At the DD-PBE0 level, oxygen vacancy (V_O) in amorphous indium gallium zinc oxide with In:Ga:Zn = 4:1:1 (174-atom sample no. 4) (remark: a learned potential made the glass; not checked against measurements; corrected for the glass's own relaxation) shows a long-range migration barrier from the deepest site (charge +2) of 1.61 eV.
According to DFT-PBEsol, wurtzite GaN alloyed with Sc at 8.33% of the cation sites ((0001) film at +2% biaxial strain, one quasi-random Ga44Sc4N48 cell) (remark: the same calculation in r2SCAN+rVV10 missed its lab check) has an optical permittivity perpendicular to c of 6.13 and an optical permittivity along c of 6.22.
At the rev-vdW-DF2 level, Rh(acac)(cod) adsorbed on Rh(111) precovered with 1.3 acac per nm² (1.57 nm² cell, acac: acetylacetonate, cod: 1,5-cyclooctadiene) shows a longest Rh-C bond length within the adsorbate of 2.15 Å.
According to r2SCAN+rVV10, Ba-doped tetragonal (P42/nmc) ZrO2 with Ba on 9.38% of cation sites and compensating vacancies on 4.69% of O sites (stress-free, one quasi-random Zr29Ba3O61 cell) (remark: not checked against measurements; the tetragonal cell is distorted, and is tetragonal only on average) has a Hill bulk modulus of 203 GPa and a Hill shear modulus of 74 GPa.